Simulation summary

Formula  System  Method  Remark  Result
clean vicinal Si(001)-2×1 with rebonded SB steps  reaction SiHCl3(g) → SiCl3* + H* (dissociative adsorption) at the two atoms of the upper terrace's last dimer (bare Si and bare Si), 4.73 nm² cell  transition-state theory on HSE06-D3(BJ)//r2SCAN+rVV10  r2SCAN+rVV10 missed its lab check on barriers; the steps were kept buckled, though a level form with spins is lower in some methods  base-10 logarithm of the rate constant (s⁻¹) at 800 °C, with the adsorbed state as the initial state 10.0; base-10 logarithm of the rate constant (s⁻¹) at 1000 °C, with the adsorbed state as the initial state 10.3
clean Si(001)-(2×1) surface with Ge as the topmost atomic layer  reaction Si2H6(g) → SiH3* + SiH3* (dissociative adsorption; the two halves go to neighbouring atoms of two dimers in one row) at whichever two nearby dimer atoms give the lowest path (bare Ge and bare Ge), 2.36 nm² cell  transition-state theory on rev-vdW-DF2//r2SCAN+rVV10  r2SCAN+rVV10 missed its lab check on barriers; a lower path may exist  base-10 logarithm of the rate constant (s⁻¹) at 800 °C, with the adsorbed state as the initial state 7.3; base-10 logarithm of the rate constant (s⁻¹) at 1000 °C, with the adsorbed state as the initial state 8.0
α-cristobalite SiO2(101) with 4.9 single silanols per nm²  reaction O-SiH3* + N2H4 → O-SiH2(NHNH2)* + H2 (co-reactant's ligand exchange; following O-H* + SiH3(NiPr2) → O-SiH3* + HNiPr2; the grafted Si is bonded to one O of the surface), 1.63 nm² cell  transition-state theory on ωB97M-V//r2SCAN+rVV10  r2SCAN+rVV10 missed its lab check on barriers; a higher saddle may lie on the way  base-10 logarithm of the rate constant (s⁻¹) at 300 °C, with the adsorbed state as the initial state -0.6; base-10 logarithm of the rate constant (s⁻¹) at 400 °C, with the adsorbed state as the initial state 1.2